formula, system, functional, remark, segregation energy from the film's middle (negative if favorable) [eV per Ca]
"freestanding HfO2 membrane with (001) faces and 6 cation layers, derived from the polar oIII polymorph (Pca2_1)", "polar axis along c, 1×2 supercell (52 Å²) with 2 OH⁻ adsorbed on the positive surface and 2 H⁺ on the negative surface, 1 Ca substituting for Hf and 1 oxygen vacancy, dopants in the outermost cation layer of the negative polar surface", PBEsol on r2SCAN+rVV10 geometries, the same calculation in r2SCAN+rVV10 missed its lab check, -0.755